- bare W(110), reaction SiMe3(NHSiMe3) → SiMe3* + NHSiMe3* (SiMe3(NHSiMe3) = hexamethyldisilazane), 1.13 nm² cell: optB88-vdW//r2SCAN+rVV10 (remark: not checked against measurements) energy change of reaction from isolated reactants to adsorbed products -2.05 eV
- amorphous InGaZnO₄, O atom (of a hydroxyl; neighbours Zn at 1.94 Å (which has 4 O), Ga at 1.94 Å (5 O); H at 0.994 Å; 0.99 Å from the defect) at interstitial H (charge -1; as a hydroxyl; nearest metals Zn at 2.4 Å, Ga at 2.5 Å, Ga at 2.7 Å, Zn at 2.9 Å and Zn at 2.9 Å): HSE06 ΔSCF on r2SCAN geometries (remark: a learned potential made the glass; it may ionize in a larger cell; metals trap two of the electrons, and in HSE06 such forms are almost never as stable as charge +1; without the cell's charged background, about 0.2 eV higher per unit of positive charge) E_B(O 1s) − ⟨E_B(O 1s, defect-free film)⟩ 1.00 eV
- I⁻ + SiClI₂⁺ ion-pair channel of gas-phase SiClI₃ under electron impact: ωB97M-V//ωB97X-D3(BJ) (remark: not checked against measurements) thermochemical threshold at 0 K 7.30 eV
- bare monoclinic HfO2(-111), one impact of a neutral 50 eV Ar atom, incident along the normal, aimed at a point 0.1 Å from the highest Hf atom, on a line that passes 1.69 Å from O at the top and 0.10 Å from Hf 0.9 Å below the top, slab at 0 K, depths below the host's highest atom, negative above it: r2SCAN molecular dynamics (remark: the pseudopotentials make the closest collision's repulsion too high; one trajectory, not a mean) net potential-energy increase ΔE_p after 0.8 fs -0.02 eV, net potential-energy increase ΔE_p after 5 fs -0.03 eV, net potential-energy increase ΔE_p after 9.2 fs 0.06 eV, net potential-energy increase ΔE_p after 13.4 fs 0.98 eV, net potential-energy increase ΔE_p after 17.7 fs 8.55 eV, net potential-energy increase ΔE_p after 22.8 fs 41.36 eV
- ion-pair process e⁻ + SiH₃(NSi₂H₆)(g) → SiH₃⁻(g) + NSi₂H₆⁺(g, rearranged) + e⁻: r2SCAN-D4//ωB97X-D3(BJ) (remark: not checked against measurements) thermochemical threshold at 0 K 9.04 eV
- interstitial hydrogen close to the interface of o-Hf₀.₅Zr₀.₅O₂(100) with amorphous SiO₂, host a-SiO₂, depth from interface 2: 2.7 Å, bonded neighbors: 1 O at q = +1, 1 Si and 1 Zr at q = -1: HISS (remark: one site in one model; a metastable level in HSE06; its depth differs with its charge; the same calculation in HSE06 missed its lab check) ε(0/-1) above the valence band of orthorhombic-phase Hf₀.₅Zr₀.₅O₂ 3.02 eV
- reaction MoH2(EtCp)2(g) + 2 NH3(g) → Mo(s) + 6 C2H4(g) + 2 HCN(g): rev-vdW-DF2 (remark: this method missed its lab check, putting depositions too far uphill) reaction energy from total electronic energies 6.58 eV, ΔG_rxn (200 °C, each gas at 1 bar) 2.01 eV, ΔG_rxn (300 °C, each gas at 1 bar) 1.14 eV, ΔG_rxn (400 °C, each gas at 1 bar) 0.29 eV
- baddeleyite-type (P21/c) HfO₂ with 6.25% of O sites left empty and no charge compensation of the vacancies, Hf₃₂O₆₀ cell at its equilibrium lattice parameters: DFT-HSE06 (remark: not checked against measurements) smallest pseudocubic lattice constant 5.119 Å, second-longest pseudocubic lattice parameter 5.173 Å, longest pseudocubic lattice parameter 5.276 Å
- reaction Mo(N(CH3)2)* + H* → Mo* + HN(CH3)2* on Si-terminated Mo3Si(110): harmonic transition-state theory on RPBE//rev-vdW-DF2 (remark: the saddle is only one stage's, and another may be higher; DFT didn't follow the whole path) log10 k_fwd (s⁻¹ per site, unit coverages) at 200 °C -0.3, log10 k_fwd (s⁻¹ per site, unit coverages) at 300 °C 2.2, log10 k_fwd (s⁻¹ per site, unit coverages) at 400 °C 4.0, log10 of the site-normalized backward rate constant in s⁻¹ at unit coverages, 300 °C 4.1
- N_O defect in a-Ga-Zn-O (Ga/Zn = 5/1), for E_F at the conduction band minimum and ½N₂ and ½O₂ reservoirs, at the oxygen site formerly bound to gallium at 1.87, 1.93 and 1.95 Å: DFT-HSE06 (remark: a learned potential made the glass; not checked against measurements, and a related check on crystals missed; a single hole may be bound too weakly; one site in one model) formation energy of the defect in the 0 charge state 4.70 eV
- C2 adsorbed on the Si-terminated C54 TiSi₂(111) surface: optB88-vdW//rev-vdW-DF2 (remark: the same calculation in rev-vdW-DF2 missed its lab check) E_form using CH₄ gas and H₂ gas as references 3.59 eV
- SiF₂ + H⁺ + 2e⁻ channel in the electron ionization of gas-phase SiHF₂: CCSD(T)//ωB97X-D3(BJ) (remark: not checked against measurements) thermochemical threshold at 0 K 15.33 eV
- bare α-Al₂O₃ (0001) substrate, surface Al atom (bonded to 5 O; 1.5 Å below the adsorbate-free surface's top heavy atom) beside reacted BCl3 (split into BCl2 (on Al and O) and Cl (on Al)), adsorption density 0.73 nm⁻²: HSE06 ΔSCF on r2SCAN+rVV10 geometries (remark: its lab check passed, but had no case like this; its calibration, in a metal, may not carry over; other products may be lower) Al 2p3/2 core-level binding energy (CLBE, from the surface's pre-adsorption vacuum level, aligned to one measured peak) 78.88 eV
- Ru(101̄5) with adsorbed CH₃C(O)CHC(CH₂)O: r2SCAN+rVV10//rev-vdW-DF2 (remark: the same calculation in rev-vdW-DF2 missed its lab check) formation energy taking CH₄(g), H₂O(g) and H₂(g) as reference states 3.58 eV
- O₂ interstitial in amorphous In-Zn oxide with a cation ratio of In:Zn = 1:3, E_F at CBM, vs. O₂(g), site bordering a void, molecular O₂ with S = 1 for q = 0, one O without metal bonds, the other with O–Zn bond length 2.27 Å: DFT-r2SCAN (remark: a learned potential made the glass; not checked against measurements, and a related check on crystals missed; without dispersion; one site in one model) formation energy of the defect in the 0 charge state 0.87 eV, formation energy of the defect in the -1 charge state 0.28 eV
- GaMe3 adsorbed on α-cristobalite SiO2(101) with 4.9 F per nm², adsorbed as the whole molecule, 0.61 per square nanometre: r2SCAN+rVV10 (remark: not checked against measurements) adsorption energy, negative when adsorption is favourable -0.46 eV